DFT results

[SCAN] Sn2Si7Ge (space group Cm) (remark: doubtful: it includes the strain energy of another functional's geometry): energy of mixing from SnSi4 and SnGe4 in the C2/m structure = 10.96 meV/atom